{"compound": "Ag₃NbTe₂S₂", "space_group": "Cmm2", "method": "r2SCAN+rVV10 and r2SCAN", "wavenumber of the most intense Raman band [cm-1]": 205, "percentage share of the strongest Raman line in the spectrum's area": 24, "Raman scattering efficiency S of the strongest mode [×10⁻⁹ per cm per sr]": 1800, "Raman scattering efficiency dS/dΩ summed over all modes [×10⁻⁹ per cm per sr]": 7300, "average electronic dielectric constant": 6.12}
{"compound": "CsAg(NO₃)₂", "space_group": "C2/m", "method": "r2SCAN meta-GGA", "wavenumber of the most intense Raman band [cm-1]": 102, "percentage share of the strongest Raman line in the spectrum's area": 44, "Raman scattering efficiency S of the strongest mode [×10⁻⁹ per cm per sr]": 240, "Raman scattering efficiency dS/dΩ summed over all modes [×10⁻⁹ per cm per sr]": 540, "average electronic dielectric constant": 2.59}
{"compound": "K₅La₄Si₄O₁₆F", "space_group": "I4̄", "method": "r2SCAN meta-GGA", "wavenumber of the most intense Raman band [cm-1]": 238, "percentage share of the strongest Raman line in the spectrum's area": 17, "Raman scattering efficiency S of the strongest mode [×10⁻⁹ per cm per sr]": 32, "Raman scattering efficiency dS/dΩ summed over all modes [×10⁻⁹ per cm per sr]": 190, "average electronic dielectric constant": 3.11}
{"compound": "Pd₂ZrSn", "space_group": "Fm3̄m", "method": "r2SCAN meta-GGA", "wavenumber of the most intense Raman band [cm-1]": 84}
{"compound": "KZnB₃O₆", "space_group": "P1̄", "method": "r2SCAN meta-GGA", "wavenumber of the most intense Raman band [cm-1]": 767, "percentage share of the strongest Raman line in the spectrum's area": 10, "Raman scattering efficiency S of the strongest mode [×10⁻⁹ per cm per sr]": 5.7, "Raman scattering efficiency dS/dΩ summed over all modes [×10⁻⁹ per cm per sr]": 60, "average electronic dielectric constant": 2.47}
{"compound": "α-bismuth arsenate", "method": "r2SCAN meta-GGA", "wavenumber of the most intense Raman band [cm-1]": 838, "percentage share of the strongest Raman line in the spectrum's area": 18, "Raman scattering efficiency S of the strongest mode [×10⁻⁹ per cm per sr]": 260, "Raman scattering efficiency dS/dΩ summed over all modes [×10⁻⁹ per cm per sr]": 1500, "average electronic dielectric constant": 4.55}
{"compound": "ordered GeSe₀.₇₅S₀.₂₅", "space_group": "P1̄", "method": "r2SCAN+rVV10 and r2SCAN", "wavenumber of the most intense Raman band [cm-1]": 185, "percentage share of the strongest Raman line in the spectrum's area": 35, "Raman scattering efficiency S of the strongest mode [×10⁻⁹ per cm per sr]": 25000, "Raman scattering efficiency dS/dΩ summed over all modes [×10⁻⁹ per cm per sr]": 72000, "average electronic dielectric constant": 12.26}
{"compound": "Cs₂NaBiCl₆ (cesium sodium bismuth chloride)", "space_group": "Fm3̄m", "method": "r2SCAN+rVV10 and r2SCAN", "wavenumber of the most intense Raman band [cm-1]": 108, "percentage share of the strongest Raman line in the spectrum's area": 83, "Raman scattering efficiency S of the strongest mode [×10⁻⁹ per cm per sr]": 580, "Raman scattering efficiency dS/dΩ summed over all modes [×10⁻⁹ per cm per sr]": 710, "average electronic dielectric constant": 2.97}
{"compound": "IrSi₃P₂", "space_group": "P1", "method": "r2SCAN meta-GGA", "wavenumber of the most intense Raman band [cm-1]": 151, "percentage share of the strongest Raman line in the spectrum's area": 34, "Raman scattering efficiency S of the strongest mode [×10⁻⁹ per cm per sr]": 13000, "Raman scattering efficiency dS/dΩ summed over all modes [×10⁻⁹ per cm per sr]": 37000, "average electronic dielectric constant": 15.28}
{"compound": "YScS3", "space_group": "Pnma", "method": "r2SCAN meta-GGA", "wavenumber of the most intense Raman band [cm-1]": 185, "percentage share of the strongest Raman line in the spectrum's area": 14, "Raman scattering efficiency S of the strongest mode [×10⁻⁹ per cm per sr]": 230, "Raman scattering efficiency dS/dΩ summed over all modes [×10⁻⁹ per cm per sr]": 1700, "average electronic dielectric constant": 7.19}
{"compound": "barytocalcite barium calcium carbonate", "method": "r2SCAN meta-GGA", "wavenumber of the most intense Raman band [cm-1]": 1097, "percentage share of the strongest Raman line in the spectrum's area": 18, "Raman scattering efficiency S of the strongest mode [×10⁻⁹ per cm per sr]": 30, "Raman scattering efficiency dS/dΩ summed over all modes [×10⁻⁹ per cm per sr]": 160, "average electronic dielectric constant": 2.73}
{"compound": "ZnMoTeO₆", "space_group": "P2₁2₁2", "method": "r2SCAN+rVV10 and r2SCAN", "wavenumber of the most intense Raman band [cm-1]": 975, "percentage share of the strongest Raman line in the spectrum's area": 24, "Raman scattering efficiency S of the strongest mode [×10⁻⁹ per cm per sr]": 710, "Raman scattering efficiency dS/dΩ summed over all modes [×10⁻⁹ per cm per sr]": 2900, "average electronic dielectric constant": 4.62}
{"compound": "Ba2Y2O5", "space_group": "C2/m", "method": "r2SCAN meta-GGA", "wavenumber of the most intense Raman band [cm-1]": 202, "percentage share of the strongest Raman line in the spectrum's area": 34, "Raman scattering efficiency S of the strongest mode [×10⁻⁹ per cm per sr]": 110, "Raman scattering efficiency dS/dΩ summed over all modes [×10⁻⁹ per cm per sr]": 320, "average electronic dielectric constant": 3.91}
{"compound": "BaTe₂ (barium ditelluride)", "space_group": "I4/mcm", "method": "r2SCAN+rVV10 and r2SCAN", "wavenumber of the most intense Raman band [cm-1]": 174, "percentage share of the strongest Raman line in the spectrum's area": 70, "Raman scattering efficiency S of the strongest mode [×10⁻⁹ per cm per sr]": 21000, "Raman scattering efficiency dS/dΩ summed over all modes [×10⁻⁹ per cm per sr]": 30000, "average electronic dielectric constant": 7.51}
{"compound": "BaMg(CO₃)₂ (barium magnesium carbonate)", "space_group": "R3̄c", "method": "r2SCAN meta-GGA", "wavenumber of the most intense Raman band [cm-1]": 121, "percentage share of the strongest Raman line in the spectrum's area": 53, "Raman scattering efficiency S of the strongest mode [×10⁻⁹ per cm per sr]": 85, "Raman scattering efficiency dS/dΩ summed over all modes [×10⁻⁹ per cm per sr]": 160, "average electronic dielectric constant": 2.69}
{"compound": "rhombohedral perovskite cesium germanium iodide", "method": "r2SCAN+rVV10 and r2SCAN", "wavenumber of the most intense Raman band [cm-1]": 111, "percentage share of the strongest Raman line in the spectrum's area": 76, "Raman scattering efficiency S of the strongest mode [×10⁻⁹ per cm per sr]": 140000, "Raman scattering efficiency dS/dΩ summed over all modes [×10⁻⁹ per cm per sr]": 190000, "average electronic dielectric constant": 6.81}
{"compound": "MgCdSn2P4", "space_group": "I-4", "method": "r2SCAN+rVV10 and r2SCAN", "wavenumber of the most intense Raman band [cm-1]": 299, "percentage share of the strongest Raman line in the spectrum's area": 46, "Raman scattering efficiency S of the strongest mode [×10⁻⁹ per cm per sr]": 3100, "Raman scattering efficiency dS/dΩ summed over all modes [×10⁻⁹ per cm per sr]": 6800, "average electronic dielectric constant": 9.16}
{"compound": "Mg2InNbO6", "space_group": "R3", "method": "r2SCAN meta-GGA", "wavenumber of the most intense Raman band [cm-1]": 282, "percentage share of the strongest Raman line in the spectrum's area": 13, "Raman scattering efficiency S of the strongest mode [×10⁻⁹ per cm per sr]": 70, "Raman scattering efficiency dS/dΩ summed over all modes [×10⁻⁹ per cm per sr]": 550, "average electronic dielectric constant": 4.18}
{"compound": "ordered CuTe₀.₅S₁.₅", "space_group": "Cc", "method": "r2SCAN meta-GGA", "wavenumber of the most intense Raman band [cm-1]": 325, "percentage share of the strongest Raman line in the spectrum's area": 29, "Raman scattering efficiency S of the strongest mode [×10⁻⁹ per cm per sr]": 49000, "Raman scattering efficiency dS/dΩ summed over all modes [×10⁻⁹ per cm per sr]": 170000, "average electronic dielectric constant": 11.66}
{"compound": "HgAsP", "space_group": "P3m1", "method": "r2SCAN+rVV10 and r2SCAN", "wavenumber of the most intense Raman band [cm-1]": 340, "percentage share of the strongest Raman line in the spectrum's area": 51, "Raman scattering efficiency S of the strongest mode [×10⁻⁹ per cm per sr]": 13000, "Raman scattering efficiency dS/dΩ summed over all modes [×10⁻⁹ per cm per sr]": 25000, "average electronic dielectric constant": 13.65}
{"compound": "MgCu2-type SrAl2", "space_group": "Fd-3m", "method": "r2SCAN meta-GGA", "wavenumber of the most intense Raman band [cm-1]": 133}
{"compound": "α-triphosphorus pentanitride", "space_group": "C2/c", "method": "r2SCAN meta-GGA", "wavenumber of the most intense Raman band [cm-1]": 189, "percentage share of the strongest Raman line in the spectrum's area": 20, "Raman scattering efficiency S of the strongest mode [×10⁻⁹ per cm per sr]": 63, "Raman scattering efficiency dS/dΩ summed over all modes [×10⁻⁹ per cm per sr]": 320, "average electronic dielectric constant": 3.78}
{"compound": "TiSn₇O₁₆", "space_group": "Immm", "method": "r2SCAN meta-GGA", "wavenumber of the most intense Raman band [cm-1]": 612, "percentage share of the strongest Raman line in the spectrum's area": 30, "Raman scattering efficiency S of the strongest mode [×10⁻⁹ per cm per sr]": 67, "Raman scattering efficiency dS/dΩ summed over all modes [×10⁻⁹ per cm per sr]": 230, "average electronic dielectric constant": 4.37}
{"compound": "Zn2Ge2As3P", "space_group": "C2", "method": "r2SCAN meta-GGA", "wavenumber of the most intense Raman band [cm-1]": 211, "percentage share of the strongest Raman line in the spectrum's area": 26, "Raman scattering efficiency S of the strongest mode [×10⁻⁹ per cm per sr]": 5600, "Raman scattering efficiency dS/dΩ summed over all modes [×10⁻⁹ per cm per sr]": 22000, "average electronic dielectric constant": 12.58}